DFT results

CaV₂O₆ (calcium metavanadate) (C2/m) was studied in DFT-PBEsol, where its theoretical largest energy gap near the Fermi level equals 2.796 eV and its theoretical E_gap (HOMO-LUMO) equals 2.796 eV.